DFT results

Na7Cd2 (12-33) (P-3m1) was studied in r2SCAN+rVV10, where its electron work function equals 2.78 eV.

Y4Mg3Ir2 (20-1) (P2/m) was studied in DFT-LDA, where its electron work function equals 3.04 eV.

Within r²SCAN, the (31-1) surface of MnZr2Se4 (C2/m) is found to have an electron work function of 4.25 eV.

Rh2Pt7 (0001) (P-31m) was studied in r2SCAN+rVV10, where its electron work function equals 5.56 eV.

LaCoNi4 (131) (Cmmm) was studied in r²SCAN, where its electron work function equals 3.66 eV.

Within r²SCAN, Ni2Ge (0001) (P6_3/mmc) (spin-unpolarized) is found to have an electron work function of 4.44 eV.

Within r²SCAN, Fe8Al2Ge (112) (C2/m) is found to have an electron work function of 4.65 eV.

Zr2Ir (110) (I4/mcm) was studied in r²SCAN, where its electron work function equals 3.39 eV.

Within r2SCAN+rVV10, ZrNi2Al5 (116) (I4/mmm) (spin-unpolarized) is found to have an electron work function of 4.27 eV.

Within r²SCAN, Hf4RhHg (103) (P4/mmm) is found to have an electron work function of 4.23 eV.

Within r²SCAN, Co3GaGe2 (20-21) (P6/mmm) is found to have an electron work function of 4.64 eV.

Within GGA-PBEsol, RbNi4As3 (001) (P4/mmm) (spin-unpolarized) is found to have an electron work function of 1.22 eV.

The (105) surface of La3As2Se (Immm) was studied in r²SCAN, where its electron work function equals 2.74 eV.

Within r²SCAN, NaPt3Ga2 (11-21) (P6/mmm) is found to have an electron work function of 4.59 eV.

Within r²SCAN, the (0001) surface of RbSc3Se4 (P63/mmc) is found to have an electron work function of 2.08 eV.

Within GGA-PBEsol, Sr2Cu2In (001) (Immm) is found to have an electron work function of 2.21 eV.

Within r²SCAN, CsCl-type TiAl (310) is found to have an electron work function of 4.01 eV.

SbTe2 (11-22) (P-3m1) was studied in r2SCAN+rVV10, where its electron work function equals 4.60 eV.

Within r²SCAN, Sc4GeS2 (023) (Cmcm) is found to have an electron work function of 3.13 eV.

Within r²SCAN, the (331) surface of Heusler Co2MnSb (Fm-3m) is found to have an electron work function of 4.23 eV.

Within r²SCAN, VMo3 (211) (Fm-3m) is found to have an electron work function of 4.01 eV.

Within r²SCAN, MnNi3Ga (100) (Cmmm) is found to have an electron work function of 4.47 eV.

Within r²SCAN, the (041) surface of Pd2Cu5Ga (Pbam) is found to have an electron work function of 4.80 eV.

Ta2Cr2C3 (31-1) (C2/m) (spin-unpolarized) was studied in GGA-PBEsol, where its electron work function equals 4.13 eV.

Hf2Sn (103) (Pnma) was studied in r2SCAN+rVV10, where its electron work function equals 3.97 eV.

Within r²SCAN, MnFe3Al4 (112) (I4/mmm) is found to have an electron work function of 4.40 eV.

The (2-21) surface of Ti4Ir3 (P-1) was studied in r²SCAN, where its electron work function equals 4.34 eV.

BaZn2Ge2 (103) (I4/mmm) was studied in r²SCAN, where its electron work function equals 3.57 eV.

Within r2SCAN+rVV10, the (001) surface of Y3BeGe2 (Pnma) is found to have an electron work function of 3.50 eV.

Within r²SCAN, the (211) surface of Nb3Au (Pm-3n) is found to have an electron work function of 4.03 eV.

Li3YIn4 (11-20) (R-3m) was studied in r2SCAN+rVV10, where its electron work function equals 3.87 eV.

The (100) surface of IrGeAs (Pmn21) was studied in r²SCAN, where its electron work function equals 4.78 eV.